## MgCd₂SeTe₂ (space group P3m1)
DFT (LDA) results
heat of formation: -0.58 eV atom⁻¹